Computed values

In2Ga2AlSb5 (space group Imm2), +1.5% biaxial strain in the (001) plane
functional: PBE
average of the two in-plane principal stresses (tension taken as positive): 0.920 GPa

Mo2SeTe3 (space group P-6m2), -3% biaxial strain in the (0001) plane
functional: rev-vdW-DF2
average of the two in-plane principal stresses (tension taken as positive): -5.542 GPa

SnGe7 (space group P3m1), +3% biaxial strain in the (0001) plane
functional: PBEsol
average of the two in-plane principal stresses (tension taken as positive): 3.912 GPa

InTe2 (space group P-3m1), -1% biaxial strain in the (001) plane
functional: PET-MAD-S 1.6 (machine-learned potential)
average of the two in-plane principal stresses (tension taken as positive): -0.689 GPa

Sn$_3$Ge$_2$SiN$_8$ (space group #6), (001) in-plane biaxial strain of +2%, no out-of-plane cell relaxation
functional: r²SCAN
average of the two in-plane principal stresses (tension taken as positive): 6.832 GPa

ordered Si$_{0.5}$Ge$_{0.5}$C$_7$ (space group #44), (001) in-plane biaxial strain of +3%, no out-of-plane cell relaxation
functional: PBE
average of the two in-plane principal stresses (tension taken as positive): 21.26 GPa

GeBi$_2$Te$_4$ (space group #160), (0001) in-plane biaxial strain of +3%, no out-of-plane cell relaxation
functional: rVV10
average of the two in-plane principal stresses (tension taken as positive): 2.282 GPa

ZnSiO3 (space group Ibam), +3% biaxial strain in the (001) plane
functional: MACE-MPA-0+D3(BJ) (machine-learned potential)
remark: doubtful: it relaxed to a cell whose proportions differ from the given one's by over 8%
average of the two in-plane principal stresses (tension taken as positive): 2.158 GPa

macedonite (PbTiO$_3$), (001) in-plane biaxial strain of +2.4%
functional: PBEsol
remark: doubtful
average of the two in-plane principal stresses (tension taken as positive): 4.699 GPa

ordered Hf$_{0.5}$Ti$_{0.5}$O$_2$ (space group #113), (110) in-plane biaxial strain of -2.4%, no out-of-plane cell relaxation
functional: PBE
average of the two in-plane principal stresses (tension taken as positive): -15.79 GPa

ordered Ge$_{1.5}$Si$_{1.5}$N$_4$ (space group #174), (0001) in-plane biaxial strain of +3.6%
functional: PBE
average of the two in-plane principal stresses (tension taken as positive): 14.91 GPa

Ni$_2$Cu$_3$Al$_2$ (space group #160), (0001) in-plane biaxial strain of -3%, no out-of-plane cell relaxation
functional: PBEsol
remark: doubtful
average of the two in-plane principal stresses (tension taken as positive): -12.77 GPa

Ge$_2$N$_2$O (space group #36), (100) in-plane biaxial strain of +2.4%
functional: PBE
average of the two in-plane principal stresses (tension taken as positive): 4.608 GPa

K$_4$ZnP$_2$ (space group #166), (0001) in-plane biaxial strain of +4.5%, no out-of-plane cell relaxation
functional: PBEsol
average of the two in-plane principal stresses (tension taken as positive): 1.580 GPa

Ti$_4$NiP (space group #124), (100) in-plane biaxial strain of -1.5%
functional: PBEsol
remark: doubtful
average of the two in-plane principal stresses (tension taken as positive): -3.247 GPa

NaPb3 (space group P4/mmm), -2.25% biaxial strain in the (110) plane
functional: r2SCAN+rVV10
average of the two in-plane principal stresses (tension taken as positive): -1.170 GPa

YTaO$_4$ (space group #4), (001) in-plane biaxial strain of +1.6%
functional: PBE
average of the two in-plane principal stresses (tension taken as positive): 5.065 GPa

SnF$_2$Br$_2$ (space group #65), (010) in-plane biaxial strain of +2.4%, no out-of-plane cell relaxation
functional: r2SCAN+D3(BJ)
average of the two in-plane principal stresses (tension taken as positive): 2.633 GPa

ScGeSbTe4 (space group I-4m2), +0.75% biaxial strain in the (001) plane
functional: PBE
average of the two in-plane principal stresses (tension taken as positive): 0.946 GPa

monoclinic HfO2 (space group P21/c), +2.4% biaxial strain in the (001) plane, other dimensions held
functional: PBEsol
average of the two in-plane principal stresses (tension taken as positive): 12.05 GPa

Ge$_2$SiN$_4$ (space group #11), (001) in-plane biaxial strain of -3%
functional: PBE
average of the two in-plane principal stresses (tension taken as positive): -12.15 GPa

half-Heusler DyPtBi, (001) in-plane biaxial strain of -1.5%
functional: PBE
average of the two in-plane principal stresses (tension taken as positive): -2.035 GPa

K$_2$HgO$_2$ (space group #139), (110) in-plane biaxial strain of -3%, no out-of-plane cell relaxation
functional: PBEsol
average of the two in-plane principal stresses (tension taken as positive): -3.690 GPa

Cu$_2$GaAlO$_4$ (space group #12), (001) in-plane biaxial strain of -0.5%
functional: PBE
remark: doubtful
average of the two in-plane principal stresses (tension taken as positive): -1.810 GPa

W$_2$MoO$_9$ (space group #65), (010) in-plane biaxial strain of -1.5%
functional: PBEsol
average of the two in-plane principal stresses (tension taken as positive): -7.881 GPa

monoclinic GaAlO$_3$ (space group #12), (001) in-plane biaxial strain of +1.5%
functional: PBEsol
remark: doubtful
average of the two in-plane principal stresses (tension taken as positive): 5.558 GPa

SnGe$_4$Si (space group #44), (001) in-plane biaxial strain of +2%
functional: PBEsol
average of the two in-plane principal stresses (tension taken as positive): 2.095 GPa

Ba2ZrSnO6 (space group P4/mmm), -1.2% biaxial strain in the (001) plane
functional: PBE
average of the two in-plane principal stresses (tension taken as positive): -3.838 GPa

SnGe2O6 (space group C2), -2% biaxial strain in the (010) plane
functional: rigid-ion Morse (force field)
average of the two in-plane principal stresses (tension taken as positive): -0.723 GPa

Si$_2$GeO$_6$ (space group #21), (001) in-plane biaxial strain of -2.4%
functional: PBEsol
average of the two in-plane principal stresses (tension taken as positive): -2.759 GPa

V2STe2 (space group P3m1), -1.2% biaxial strain in the (0001) plane
functional: PBE
average of the two in-plane principal stresses (tension taken as positive): -2.658 GPa

GePbCSn (space group P-4m2), -2.4% biaxial strain in the (001) plane, other dimensions held
functional: PBE
average of the two in-plane principal stresses (tension taken as positive): -3.557 GPa